DFT results

At the PBE level, the (110) surface of chalcopyrite MgSiN2 [I-42d] (6.5 Å film) shows a specific surface energy of 2.00 J m⁻².

At the BLYP level, a (010)-oriented M-yttrium orthotantalate surface (5.5 Å film) (remark: doubtful: it includes the strain energy of another functional's geometry) shows a specific surface energy of 1.08 J m⁻².